DFT results

orthorhombic Cu₃GaNi₂ [Cmcm] by r2SCAN meta-GGA => interband ε_2 at 3 eV 10, interband ε_2 at 5 eV 8.4
monoclinic Cu₂La₃Sn₄ [C2/m] by r2SCAN meta-GGA => interband ε_2 at 0.5 eV 24, interband ε_2 at 0.75 eV 19, interband ε_2 at 1 eV 25, interband ε_2 at 1.25 eV 28, interband ε_2 at 1.5 eV 24, interband ε_2 at 2 eV 15
Cu2PdGa [P4/mmm] by r2SCAN meta-GGA => interband ε_2 at 0.5 eV 43, interband ε_2 at 0.75 eV 45, interband ε_2 at 1 eV 25, interband ε_2 at 1.25 eV 14, interband ε_2 at 1.5 eV 11, interband ε_2 at 2 eV 13
tetragonal FeVZn₂ [I4/mmm] by r2SCAN meta-GGA => interband ε_2 at 0.5 eV 62, interband ε_2 at 0.75 eV 41, interband ε_2 at 1 eV 33, interband ε_2 at 1.25 eV 29, interband ε_2 at 1.5 eV 25, interband ε_2 at 2 eV 20
cubic AsBaNi [P2₁3] by r2SCAN meta-GGA => interband ε_2 at 0.5 eV 61, interband ε_2 at 0.75 eV 13, interband ε_2 at 1 eV 7.1, interband ε_2 at 1.25 eV 12, interband ε_2 at 1.5 eV 23, interband ε_2 at 2 eV 12
monoclinic Ca₂PPd₆ [C2/m] by r2SCAN meta-GGA => interband ε_2 at 3 eV 11, interband ε_2 at 5 eV 5.2
tetragonal AgAlCu₂Se₄ [I-42m] by r2SCAN meta-GGA => interband ε_2 at 0.5 eV 39, interband ε_2 at 0.75 eV 22, interband ε_2 at 1 eV 8.8, interband ε_2 at 1.25 eV 4.2, interband ε_2 at 1.5 eV 1.7, interband ε_2 at 2 eV 0.65
tetragonal CdGe₂Nd₂ [P4/mbm] by r2SCAN meta-GGA => interband ε_2 at 0.5 eV 20, interband ε_2 at 0.75 eV 19, interband ε_2 at 1 eV 18, interband ε_2 at 1.25 eV 19, interband ε_2 at 1.5 eV 18, interband ε_2 at 2 eV 23
orthorhombic CaNi₂Zn₅ [Immm] by r2SCAN meta-GGA => interband ε_2 at 0.5 eV 104, interband ε_2 at 0.75 eV 56, interband ε_2 at 1 eV 35, interband ε_2 at 1.25 eV 28, interband ε_2 at 1.5 eV 20, interband ε_2 at 2 eV 11
tetragonal MgNb₂Rh₃ [P4/mmm] by r2SCAN meta-GGA => interband ε_2 at 0.5 eV 88, interband ε_2 at 0.75 eV 45, interband ε_2 at 1 eV 30, interband ε_2 at 1.25 eV 21, interband ε_2 at 1.5 eV 24, interband ε_2 at 2 eV 30
monoclinic Au₂BaCaSr [C2/m] by r2SCAN meta-GGA => interband ε_2 at 3 eV 1.6, interband ε_2 at 5 eV 4.2
orthorhombic MoNbNi₆ [Pmm2] by r2SCAN meta-GGA => interband ε_2 at 3 eV 27, interband ε_2 at 5 eV 8.9
Sc2TiNiIr2Al3 [Amm2] by r2SCAN meta-GGA => interband ε_2 at 0.5 eV 66, interband ε_2 at 0.75 eV 51, interband ε_2 at 1 eV 33, interband ε_2 at 1.25 eV 29, interband ε_2 at 1.5 eV 30, interband ε_2 at 2 eV 20
triclinic GaMgSn [P-1] by r2SCAN meta-GGA => interband ε_2 at 3 eV 15, interband ε_2 at 5 eV 3.4
orthorhombic HfRh₂Sc₃ [Pmc2₁] by r2SCAN meta-GGA => interband ε_2 at 3 eV 14, interband ε_2 at 5 eV 9.4
tetragonal BCuNY [P4/nmm] by r2SCAN meta-GGA => interband ε_2 at 0.5 eV 15, interband ε_2 at 0.75 eV 19, interband ε_2 at 1 eV 22, interband ε_2 at 1.25 eV 13, interband ε_2 at 1.5 eV 8.9, interband ε_2 at 2 eV 5.0
orthorhombic Ag₂La₃Si₄Zn₂ [Immm] by r2SCAN meta-GGA => interband ε_2 at 0.5 eV 44, interband ε_2 at 0.75 eV 26, interband ε_2 at 1 eV 23, interband ε_2 at 1.25 eV 20, interband ε_2 at 1.5 eV 16, interband ε_2 at 2 eV 16
tetragonal Cu₃La₂PdSn₄ [P-4m2] by r2SCAN meta-GGA => interband ε_2 at 0.5 eV 71, interband ε_2 at 0.75 eV 34, interband ε_2 at 1 eV 22, interband ε_2 at 1.25 eV 20, interband ε_2 at 1.5 eV 18, interband ε_2 at 2 eV 17
tetragonal IrNi₆Zn [P4/mmm] by r2SCAN meta-GGA => interband ε_2 at 3 eV 13, interband ε_2 at 5 eV 5.5
L12 Pd₃Pt [Pm-3m] by r2SCAN meta-GGA => interband ε_2 at 0.5 eV 73, interband ε_2 at 0.75 eV 56, interband ε_2 at 1 eV 44, interband ε_2 at 1.25 eV 36, interband ε_2 at 1.5 eV 31, interband ε_2 at 2 eV 18
monoclinic BBa₂Ga₂Ir₂ [C2/m] by r2SCAN meta-GGA => interband ε_2 at 3 eV 8.3, interband ε_2 at 5 eV 5.6
rhombohedral Ga₂N₃Ti₅ [R-3m] by r2SCAN meta-GGA => interband ε_2 at 0.5 eV 60, interband ε_2 at 0.75 eV 45, interband ε_2 at 1 eV 36, interband ε_2 at 1.25 eV 35, interband ε_2 at 1.5 eV 32, interband ε_2 at 2 eV 22
orthorhombic In₅Ni₂Sr [Immm] by r2SCAN meta-GGA => interband ε_2 at 3 eV 16, interband ε_2 at 5 eV 6.2
triclinic AuNbTa₃ [P-1] by r2SCAN meta-GGA => interband ε_2 at 3 eV 16, interband ε_2 at 5 eV 13